Computed values

* OH-terminated α-cristobalite SiO2(101), 4.9 single SiOH/nm², reaction O-SiH(NMe2)2* + H → O-SiH(NMe2)* + HNMe2 (ligand's removal by a hydrogen atom; following O-H* + SiH(NMe2)3 → O-SiH(NMe2)2* + HNMe2; the grafted Si is bonded to one O of the surface), 1.63 nm² cell: rev-vdW-DF2//r2SCAN+rVV10 (remark: not checked against measurements) E_ads before reaction (negative = bound) -0.13 eV, reaction energy ΔE, separated reactants → separated products 0.09 eV
* reaction Ru(acac)2(CO)2* → Ru(acac)2(CO)* + CO* on Ru(0001) precovered with 12.6 Si per nm², 1.59 nm² cell, acac: acetylacetonate: RPBE//rev-vdW-DF2 (remark: the layer has a lower arrangement that the search missed; the search may have missed a lower arrangement of the layer; DFT didn't follow the whole path; it binds differently on the clean surface) transition-state energy relative to that on the clean surface, both referenced to the gas phase 1.64 eV
* clean amorphous InGaZnO4, O atom (bonded to O, In and Zn of the surface) of adsorbed atomic O, coverage 0.86 per nm²: r2SCAN ΔSCF on r2SCAN+rVV10 geometries (remark: not checked against measurements; one small patch, and a learned potential made the glass; a bond of the surface opens; less sure, as electrons probably drifted into a level that the hole pulls down) O 1s XPS peak shift in binding energy, referenced to O with 2 bonded H neighbours in H2O vapour -1.85 eV, screening contribution to the O 1s binding energy shift with respect to O bound to 2 H atoms in gaseous H2O -4.27 eV
* (100) surface of Si0.5Ge0.5 whose dimers each carry OH on silicon and H on germanium, on alternate sides of the row, etch step (*Ge)(*GeH)(*Si)Si(OH) + H2O(g) → (*Ge)(*GeH)Si(OH)2 + *SiH (H2O breaking the Si-Si back bond), at the Si that starts bonded to O at 1.66, Si at 2.36, Ge at 2.40 and Ge at 2.47 Å, whose 2.36 Å bond breaks, 1.22 nm² cell: HSE06-D3(BJ)//r2SCAN+rVV10 with a ωB97M-V cluster correction (remark: r2SCAN+rVV10 missed its lab check on barriers; one random arrangement of the alloy) barrier height ΔE‡ above the adsorbed pre-reaction complex 1.71 eV, transition-state energy minus the sum of the isolated reactant energies 1.08 eV, reverse activation barrier 1.74 eV